crystal, space group, system, theory, remark, surface energy σ [J/m²]
Cs2Zn3Se4(001) surface, "Ibam, no. 72", differently terminated, r2SCAN+rVV10, may be polar, 1.02
Ca5LuGe3(101) surface, "Imm2, no. 44", -, PBEsol, -, 0.61